Q: What does r²SCAN give for a Na–vacancy defect pair (Na(Cd)–V(Te)) in zincblende CdTe (F-43m, cubic) (charge +1, atom: Te with 3 Cd at 2.79 to 2.81 Å and 1 Na at 2.95 Å, 3.0 Å from the defect)?
A: The ground-state Bader charge of Te is -0.74 e and the change in Te Bader charge relative to the perfect crystal is -0.13 e.